Within PBEsol on rescaled r²SCAN geometries, cleavage fracture on a (111) plane decorated with Cu_Pt substitutional defects in Pt (Fm-3m) (Cu areal density 3.72 nm⁻², i.e. 1 per 4 in-plane primitive cells, uncharged cell, interlayer spacing 2.27 Å at the cut) (remark: not checked against measurements) is found to have a relaxed work of separation W_sep (both surfaces combined) of 3.94 J/m2.
Within rev-vdW-DF2, W substituting for one Mo atom at a depth of 0.7 Å in Mo(111) (remark: this method missed its lab check on pure metals) is found to have a formation energy of substitutional W on the Mo site (referenced to the elemental solids) of 0.10 eV and a segregation energy ΔE_seg referenced to a like site 5.2 Å beneath the surface (negative values favour this site) of 0.09 eV.
the gas-phase dissociative electron attachment e⁻ + MoF5(OH) → MoF5 + OH⁻ was studied in ωB97M-V//ωB97X-D3(BJ) (remark: not checked against measurements), where its 0 K thermochemical threshold energy equals 0.94 eV.
O-deficient site (V_O) with added N close to the a-HfO2/a-In3GaZn2O8 interface (at a depth of 0.5 Å in amorphous In3GaZn2O8 from interface 1) was studied in HSE06 (remark: one site in one model; this method missed its lab check), where its 14N isotropic hyperfine interaction at the main spin-bearing atom, charge state +4 equals 46.2 MHz.